Simulation summary

surface obtained by adding 0.8 HCl units per nm² to clean Si(100) with p(2×2) dimer buckling, recoil ejection of SiCl from the surface, 1.18 nm² cell, 0 K, initial velocity along the outward normal given to the whole SiCl unit, which is anchored by 3 Si-Si bonds and whose Si sits 1.94 Å below the top atom
functional: r2SCAN
remark: Bader's method divides the host's own bonds unreliably
Bader effective charge of the struck silicon atom before momentum transfer: 0.60 e
avg. Bader charge (bonded Si neighbors, pre-kick): 0.28 e